Task: estimate the r2SCAN ΔSCF on r2SCAN+rVV10 geometries result for an Al atom (bonded to 3 C, and to N of the surface) of intact adsorbed AlEt3 on (111) surface of TiN with a full NH overlayer where the next nitrogen layer would lie (coverage 1.08 × 10¹⁴ cm⁻²) (remark: not checked against measurements; an idealized termination).
Answer: initial-state part of the Al 2p3/2 shift (relative to Al bonded to 3 C in gaseous AlEt3, after adding the adsorbate-free surface's work function) -2.07 eV